First-principles data

antiferrodistortive strontium titanium trioxide, point defect Co(Ti), charge -1, spin 2, about C1 symmetry, nucleus: Ti with 6 O at 1.88 to 2.05 Å, 3.89 Å from the atom with the most spin by PBEsol on HSE06 geometries (remark: not checked against measurements; the ground state is unsure; some of the distortion may be the host's own) → ⁴⁷Ti quadrupolar coupling constant 4.93 MHz
rutile titanium(IV) oxide, (H(i)–Al(Ti)) defect complex, charge -1, spin 1/2, about C1 symmetry, nucleus: Ti with 6 O at 1.97 to 2.04 Å, with the most spin by PBEsol on HSE06 geometries (remark: not checked against measurements) → ⁴⁷Ti quadrupolar coupling constant 6.41 MHz